SrPd2Ge (R-3m) by phonons alone in r2SCAN, at 300 K -> mean free path of electrons at 300 K in r2SCAN 7.7 nm
Cd3Ni2InO6 (C2/m) by r2SCAN -> formation energy -1.17 eV per atom